First-principles data

layered h-Al₀.₇₅Sc₀.₂₅N (constrained flat) doped with 8.33 cat.% Zn and with O on 8.33% of the anion sites, stress-free, one quasi-random Al32Sc12Zn4N44O4 cell by HSE06 on r²SCAN+rVV10 geometries (remark: this method missed its lab check) => calculated band gap (counting any defect levels) 3.07 eV